DFT results

With MACE-MPA-0 (machine-learned potential), we obtain for Fe2CoPdNi4 (space group C2/m) (-0.75% uniaxial strain along [010]) a strain-induced change in total energy of 0.326 meV/atom and a stress along the uniaxial loading direction (positive for tension) of -1.168 GPa. With MACE-MPA-0+D3(BJ) (machine-learned potential), we obtain for Bi2 Mn1 Se2 Te2 (space group R3m) (+1% biaxial strain in the (0001) plane) a strain-induced change in total energy of 1.174 meV/atom and a half-trace of the in-plane stress tensor (compression negative) of 0.665 GPa. With SevenNet-0 (machine-learned potential), we obtain for Hf1 N3 Ti2 (space group I4/mmm) (+1.2% biaxial strain in the (100) plane) a strain-induced change in total energy of 3.837 meV/atom and a half-trace of the in-plane stress tensor (compression negative) of 4.954 GPa. With PBEsol+D3(BJ), we obtain for As1 Ga6 P5 (space group Pmm2) (+0.8% biaxial strain in the (100) plane) a strain-induced change in total energy of 1.404 meV/atom and a half-trace of the in-plane stress tensor (compression negative) of 1.434 GPa.